Calculated properties

We ran ωB97M-V/SMD//B3LYP-D4 on the aqueous oxidation of the Si-Ge bond of SiH(GeH3)2-GeH3 (a cluster model of SiGe) by peracetic acid (3 further explicit waters, etchant at 1 mol/L, multistep oxidation) (remark: this method missed its lab check; the change with temperature is unreliable; ωB97M-V's barriers for Ge and SiGe are far above those from measured etch rates) and found that its ΔG‡(80 °C, largest rise from reactants or any earlier minimum) is 131.9 kJ mol⁻¹ and its log10 of the pseudo-first-order Eyring rate constant per bond in s⁻¹ at 80 °C and 1 mol/L etchant is -6.6.